Ti2O(PO4)2 (P-1) was studied in r²SCAN, where its C44 equals 24.3 GPa, its C55 equals 41.7 GPa, its C66 equals 23.7 GPa, its C14 equals 3.0 GPa, its C15 equals -33.0 GPa and its C16 equals -10.2 GPa.
Within r²SCAN, CuRhVS4 (Imma) is found to have a Cu 3d partial density of states at the Fermi level per eV per Cu atom of 0.32, a Rh 4d partial density of states at the Fermi level per eV per Rh atom of 0.37, a V 3d partial density of states at the Fermi level per eV per V atom of 1.00 and a S 3p partial density of states at the Fermi level per eV per S atom of 0.29.
Within r²SCAN, Zn2Ga4Al5 (P-1) is found to have a shortest Ga–Ga distance of 2.63 Å, a closest Zn–Ga contact distance of 2.67 Å, a closest Zn–Al contact distance of 2.68 Å and a closest Ga–Al contact distance of 2.73 Å.
C5H8Cl3MnNO (P21/c) was studied in r2SCAN+rVV10 shifted to the HSE06 gap, where its photon energy at which the direct absorption coefficient reaches 1 μm⁻¹ equals 3.21 eV, its theoretical optical absorption onset relative to E_g equals 0.00 eV, its photon energy at which the direct absorption coefficient reaches 10 μm⁻¹ equals 5.71 eV, its α_direct at λ = 589 nm equals 0.00 per μm and its ideal solar cell efficiency for a 0.5 μm thick absorber with direct absorption only equals 2.2 %.
Within r²SCAN, Pd4As (P-421c) is found to have a resistivity × MFP, worst axis of 29.8 ×10⁻¹⁶ Ω m².
Within r²SCAN, MgCrIr2 (P4/mmm) is found to have an optical dielectric constant (real part, 633 nm) of -2.8 and an imaginary permittivity ε″ at 633 nm of 34.
La2RhIr3 (R-3m) was studied in r²SCAN, where its Fermi-level DOS including spin-orbit effects equals 0.49 per eV per atom and its cohesive energy including spin-orbit coupling equals 6.12 eV per atom.
Within r²SCAN, Sc4Ni3Pt (R-3m) is found to have an Im ε_inter at ħω = 0.5 eV of 24, an Im ε_inter at ħω = 0.75 eV of 19, an Im ε_inter at ħω = 1 eV of 13, an Im ε_inter at ħω = 1.25 eV of 8.2, an Im ε_inter at ħω = 1.5 eV of 7.5 and an Im ε_inter at ħω = 2 eV of 6.7.